With r²SCAN, we obtain for the (01-1) face of Mn4O19Rh6 (P-1) a surface energy γ of 1.70 J m⁻². Calculations on the (20-1) face of Co3NiPd2 (Pm) with r²SCAN yield a surface energy γ of 1.91 J m⁻². Calculations on the (101) face of anti-K2NiF4-type OP2Sr4 with r²SCAN yield a surface energy γ of 0.64 J m⁻². With r2SCAN+rVV10, we obtain for the (11-20) face of ArXe35 (P-6m2) a surface energy γ of 0.07 J m⁻². Calculations on the (010) face of Ag2Li3Mg3Na4Te8 (P1) with r²SCAN yield a surface energy γ of 0.33 J m⁻². Calculations on the (0001) face of Ga2IrLa3Y3 (P-62m) with GGA-PBEsol yield a surface energy γ of 1.01 J m⁻². With r2SCAN+rVV10, we obtain for the (132) face of KO5Sc3 (Cmcm) a surface energy γ of 1.30 J m⁻². Calculations on the (012) face of thulium(III) telluride (Fddd) with r²SCAN yield a surface energy γ of 0.50 J m⁻². Calculations on the (100) face of Cu2NS4 (C2/m) with r2SCAN+rVV10 yield a surface energy γ of 0.06 J m⁻². Calculations on the (210) face of AgCd4GdHg6Se8Te4 (P1) with r2SCAN+rVV10 yield a surface energy γ of 0.32 J m⁻². Calculations on the (310) surface of ZrSi (Pnma) with r²SCAN yield a surface energy γ of 1.71 J m⁻². With r²SCAN, we obtain for the (021) surface of Cu4Te5S (Pmmn) a surface energy γ of 0.25 J m⁻². Calculations on the (10-1) face of La3PbS12Sb4 (P1) with r2SCAN+rVV10 yield a surface energy γ of 0.31 J m⁻². Calculations on the (111) face of B8CoFe (P2/m) with r²SCAN yield a surface energy γ of 2.14 J m⁻². With r²SCAN, we obtain for the (001) face of Ga2La2O7Sr (Ama2) (remark: may be polar) a surface energy γ of 1.30 J m⁻². Calculations on the (11-1) surface of HfZrO4 (P-1) with r²SCAN yield a surface energy γ of 1.41 J m⁻². With r2SCAN+U, we obtain for the (100) surface of Mg9MnO10 (Cmmm) a surface energy γ of 0.93 J m⁻². Calculations on the (012) face of Ni3Th (Pmma) (nonmagnetic calculation) with r2SCAN+rVV10 yield a surface energy γ of 1.92 J m⁻². Calculations on the (100) face of ordered AcAs0.25P0.75 (Pm-3m) with r2SCAN+rVV10 yield a surface energy γ of 0.75 J m⁻². Calculations on the (201) face of As2Ca15Mg6S12Sb4 (C2/m) with r2SCAN+rVV10 yield a surface energy γ of 0.52 J m⁻². Calculations on the (001) surface of Ni29Al5P5 (P4mm) with r²SCAN yield a surface energy γ of 1.59 J m⁻². With r2SCAN+rVV10, we obtain for the (101) face of Ba3F48GeP8 (C2) a surface energy γ of 0.10 J m⁻². Calculations on the (203) face of As2GaNaSr4Te3 (P21/c) with r²SCAN yield a surface energy γ of 0.32 J m⁻². Calculations on the (110) surface of Ca3RuO (Pm-3m) with r²SCAN yield a surface energy γ of 0.84 J m⁻². With r2SCAN+rVV10, we obtain for the (100) face of Cs3TaTe4 (Pnma) a surface energy γ of 0.27 J m⁻². Calculations on the (011) face of Al2Ca4GaO10Sc (P21/c) with r²SCAN yield a surface energy γ of 1.38 J m⁻². With r²SCAN, we obtain for the (11-20) face of Al3Cu2Sr (P6/mmm) a surface energy γ of 1.22 J m⁻². Calculations on the (010) surface of Al19VTe10S20 (P1) with r2SCAN+rVV10 (remark: may be polar) yield a surface energy γ of 0.71 J m⁻². Calculations on the (112) face of ErLuNi (Pnma) (nonmagnetic calculation) with r²SCAN (remark: perhaps lowered by a distortion) yield a surface energy γ of 1.26 J m⁻². Calculations on the (112) face of Ag7Bi8F32Tl (P4/mmm) with r²SCAN yield a surface energy γ of 0.34 J m⁻². With r²SCAN, we obtain for the (100) face of O20SiSr19 (P21) a surface energy γ of 0.64 J m⁻². Calculations on the (11-20) surface of Be3AlN3 (R3m) with r²SCAN yield a surface energy γ of 1.76 J m⁻².